Within r2SCAN+rVV10, an Sn adatom on suspended graphene containing a divacancy (DV) (at its adsorption site) is found to have a Bader charge of Sn of 0.88 e, a Hirshfeld-partitioned spin magnetization on Sn of 0.00 μB, a total magnetic moment of 0 μB and a nearest-neighbor Sn–C distance of 2.43 Å.
Within r2SCAN+rVV10, single Sn atom on freestanding pristine monolayer 1T-SnS2 (at its adsorption site) is found to have a Bader charge of Sn of 1.02 e, a Hirshfeld-partitioned spin magnetization on Sn of 0.00 μB, a total magnetic moment of 0 μB and a nearest-neighbor Sn–S distance of 2.60 Å.